DFT results

Within r²SCAN, Ga4AlSb3As2 (No. 44) is found to have a density of 5.158 g/cm³, a mean distance to the nearest neighbour of 2.531 Å, a lattice constant a of 4.220 Å, a lattice constant b of 21.12 Å, a lattice constant c of 5.931 Å and a mean distance from the Sb site to its 4 nearest neighbours of 2.640 Å. Within r²SCAN, barium aluminum niobate (No. 225) is found to have a density of 6.429 g/cm³, a mean distance to the nearest neighbour of 2.146 Å, a lattice constant a of 7.973 Å and a mean distance from Ba to its 12 nearest neighbours of 2.819 Å. vanadyl arsenate (No. 129) was studied in HSE06+D3, where its density equals 3.806 g/cm³, its lattice constant a equals 6.382 Å and its mean distance from the As site to its 4 nearest neighbours equals 1.686 Å. Hf2NiAl (No. 25) was studied in r²SCAN, where its density equals 10.55 g/cm³, its mean distance to the nearest neighbour equals 2.688 Å, its lattice constant a equals 3.279 Å, its lattice constant b equals 4.492 Å, its lattice constant c equals 4.728 Å and its mean distance from the Hf site to its first shell of neighbours equals 2.943 Å. Co2Ir2Sb4TeSe3 (No. 1) was studied in HSE, where its density equals 9.662 g/cm³, its mean distance to the nearest neighbour equals 2.506 Å, its lattice constant a equals 6.149 Å, its lattice constant b equals 6.151 Å, its lattice constant c equals 6.152 Å and its mean distance from Ir to its 6 nearest neighbours equals 2.587 Å. Within r²SCAN, InB4PSb2As2 (P1) is found to have a density of 5.607 g/cm³, a mean distance to the nearest neighbour of 2.149 Å, a lattice constant a of 5.188 Å, a lattice constant b of 6.293 Å, a lattice constant c of 6.322 Å and a mean distance from Sb to its 3 nearest neighbours of 2.299 Å. Hf3Pt2Au (P4/mmm) was studied in r²SCAN, where its density equals 16.72 g/cm³, its mean distance to the nearest neighbour equals 2.873 Å, its lattice constant a equals 3.376 Å, its lattice constant c equals 9.783 Å and its mean distance from the Hf site to its first shell of neighbours equals 3.045 Å. Ca4Sn2Te7Se (No. 6) was studied in r²SCAN, where its density equals 5.040 g/cm³, its mean distance to the nearest neighbour equals 2.978 Å, its lattice constant a equals 8.000 Å, its lattice constant b equals 4.453 Å, its lattice constant c equals 12.67 Å and its β of the conventional cell equals 90.34 °. Within r²SCAN, Mg2ScAl (No. 123) is found to have a density of 2.438 g/cm³, a mean distance to the nearest neighbour of 2.999 Å, a lattice constant a of 4.241 Å, a lattice constant c of 4.565 Å and a mean distance from the Al site to its 12 nearest neighbours of 3.077 Å. Cd5Se3Te2 (Immm) was studied in r²SCAN, where its density equals 6.987 g/cm³, its mean distance to the nearest neighbour equals 2.852 Å, its lattice constant a equals 4.116 Å, its lattice constant b equals 5.864 Å, its lattice constant c equals 20.76 Å and its mean distance from the Cd site to its 6 nearest neighbours equals 2.930 Å. beryllium telluride (No. 164) was studied in HSE06+D3, where its density equals 4.848 g/cm³, its mean distance to the nearest neighbour equals 2.437 Å, its lattice constant a equals 3.919 Å, its lattice constant c equals 7.038 Å and its mean distance from the Te site to its 4 nearest neighbours equals 2.453 Å. In experiments on BeTe (F-43m), the density is 5.09 g/cm³. Within r²SCAN, TiAl (P21/m) is found to have a density of 3.880 g/cm³, a mean distance to the nearest neighbour of 2.797 Å, a lattice constant a of 2.855 Å, a lattice constant b of 4.611 Å, a lattice constant c of 4.868 Å and a β of the conventional cell of 90.02 °. When TiAl (γ, P4/mmm) is measured, the density is 3.83 g/cm³.